1. monoclinic HfO2 in P21/c, F on O's site next to Nb on Hf's site, charge -1, spin 1/2, on the O site with 3 Hf at a mean 2.08 Å, about C1 symmetry, nucleus: Hf with 7 O at 2.04 to 2.29 Å, 3.31 Å from the atom with the most spin: DD-PBE0 on HSE06 geometries (remark: hardly checked against measurements for such a metal; this charge is never the stable one; the isotropic part lacks core polarization) isotropic hyperfine coupling constant of ¹⁷⁷Hf 7.66 MHz, ¹⁷⁷Hf anisotropic hyperfine parameter b (A∥ = a + 2b) 0.38 MHz